First-principles data

| Formula | Symmetry | System | Theory | Remark | Result |
|---|---|---|---|---|---|
| Hf2VC3 | #71 | - | r²SCAN | doubtful: it includes the strain energy of another functional's geometry | formation energy from the elements -0.86 eV per atom |
| TaNb2C3 | Immm | (001) surface, 14.3 Å film | GGA-PBE | - | electronic DOS in a window of about ±0.2 eV centered on the Fermi energy 0.401 states/eV per atom |